Simulation summary

Li2MgSi (P-43m), interstitial Li; HSE06; (+1/0) thermodynamic transition level above the valence band edge 0.48 eV; (+1/0) thermodynamic transition level below the conduction band edge 0.02 eV
trigonal CaZn₂As₂ (P-3m1, trigonal), antisite Zn on the Ca sublattice; DD-RSH-CAM; (0/-1) thermodynamic transition level above the valence band edge 0.83 eV; (0/-1) thermodynamic transition level below the conduction band edge 0.53 eV
monoclinic HZO (Pc, monoclinic), complex formed by La at the Zr position and Al at the Hf position, an ordered alloy; HSE06 (remark: Al_Hf–La_Zr(0) can rearrange into a lower defect; the host may rearrange around Al_Hf–La_Zr(0); Al_Hf–La_Zr can rearrange into a lower defect); (0/-2) thermodynamic transition level above the valence band edge 1.54 eV; (0/-2) thermodynamic transition level below the conduction band edge 4.04 eV
silicon-I, complex formed by a substitutional Te impurity and a substitutional Bi impurity; r2SCAN; (+3/+1) thermodynamic transition level above the valence band edge -0.10 eV; (+1/0) thermodynamic transition level above the valence band edge 0.71 eV